First-principles data

CaTiO3 (perovskite, 8 f.u. cell, 1 Cd in place of Ca), unstressed, Pm symmetry, axes ordered a ≤ b ≤ c (pseudocubic), single domain, 0 K, fixed strain by r2SCAN+rVV10 with PBEsol's Born charges and ε∞ (remark: this method missed its lab check; the perovskite cell's tilts and polarity may come from its cation order; the cell is polar, so this may be a frozen ferroelectric's response; r2SCAN+rVV10 overestimates undoped CaTiO3's permittivity) => mean zero-frequency dielectric permittivity ε(0) 186, static κ along the a axis 214, static permittivity εb 206, total (ionic + electronic) dielectric constant in the c direction 137